Simulation summary

With DFT-HSE06, we obtain for V_O near the SiO2/Si0.75Ge0.25(001) interface, Si0.75Ge0.25 strained to Si (0.9 Å into the Si0.75Ge0.25 from interface 1, total charge 0, reaction: Si-Si + HCl → Si-Cl + H-Si) (remark: one path at one site in one model; not checked against measurements) an IS energy referenced to the separated reactants, neutral site and gas-phase HCl of 0.77 eV and an energy change from the isolated neutral site and gaseous HCl to the final state of -0.37 eV.